Computed values

formula	symmetry	method	result
SrHg3Ti4O12	Im-3	DFT (r2SCAN)	bulk modulus 204 GPa
rhombohedral WBO3	R-3c, rhombohedral	DFT (r2SCAN)	bulk modulus 200 GPa
rhombohedral nitrogen(III) fluoride (NF3)	R3c, rhombohedral	r²SCAN+rVV10	density 2.14 g/cm³; energy above competing phases 7 meV/atom; cohesive energy 2.43 eV/atom
zircon-type ScPO4	I41/amd	r²SCAN+rVV10	bulk modulus 178 GPa